{"formula": "LaAu2Si2", "sg": "I4/mmm", "xc": "PET-OMat-S (machine-learned potential)", "ΔEf [eV per atom]": -0.6}
{"formula": "SnIn₂S₂Te₂", "sg": "R3m, no. 160", "xc": "rVV10", "lattice constant a [Å]": 4.148, "unit-cell edge length c [Å]": 39.59, "density [g/cc]": 5.637, "mean distance to the closest neighbouring atom [Å]": 2.857}
{"formula": "TiRh₄Zn₂Mg", "sg": "P4/mmm, no. 123", "xc": "r2SCAN+D3(BJ)", "atomic volume [Å3/atom]": 14}
{"formula": "MgZn₃Sn₄As₈", "sg": "P1, no. 1", "xc": "PET-OMat-S (machine-learned potential)", "bulk modulus [GPa]": 49}
{"formula": "ordered Hg₀.₃₇₅Zn₀.₆₂₅S", "sg": "P3m1, no. 156", "xc": "PET-OMat-S (machine-learned potential)", "elastic constant C44 [GPa]": 22.47, "VRH Poisson's ratio": 0.318, "polycrystalline longitudinal sound velocity [km s⁻¹]": 4.107, "aggregate shear-wave velocity VS [km s⁻¹]": 2.121, "Debye temperature from elastic wave velocities [K]": 250.1}
{"formula": "Sc₆Pt₄AlGa", "sg": "C2/m, no. 12", "xc": "MACE-MPA-0 (machine-learned potential)", "atomic volume [Å3/atom]": 19}
{"formula": "SrZnPdGe2", "sg": "I-4m2", "xc": "PBEsol", "density of states N(E) averaged over approximately EF ± 0.2 eV [states/eV per atom]": 0.334, "G_VRH [GPa]": 36.93, "VRH Young's modulus [GPa]": 95.96, "elastic constant C11 [GPa]": 139.0, "elastic constant C12 [GPa]": 31.48, "elastic constant C13 [GPa]": 60.91}
{"formula": "VNi2Si2", "sg": "I4/mmm", "xc": "HSE06", "remark": "without LO-TO splitting", "highest Γ-point phonon frequency [cm-1]": 586}